r2SCAN+rVV10 gives SiPSe in No. 52 a shear modulus of 20 GPa and a Young's modulus of 49 GPa.